Simulation summary

SOGGA11 predicts that a neutral N vacancy (site 2 of 4) in Ti4NbCN4 in R3m (40-atom cell) has a density of states within about 0.4 eV of the Fermi level of 0.390 states/eV per atom.